[r2SCAN] RuIrBe2 (Fm-3m): density = 12.08 g/cm³, energy above competing phases = 90 meV/atom, cohesive energy = 5.63 eV/atom, states at Fermi level = 0.71 per eV per atom
[PBE] SrCuSF (Cmme): density = 4.49 g/cm³, energy above competing phases = 9 meV/atom, cohesive energy = 4.40 eV/atom